We ran r2SCAN+rVV10 on Ni9PbGe2 in P-3m1 (remark: doubtful: it includes the strain energy of another functional's geometry) and found that its mixing enthalpy with respect to Pm$\bar{3}$m Ni$_{3}$Ge and Pm$\bar{3}$m Ni$_{3}$Pb is 35.39 meV atom⁻¹.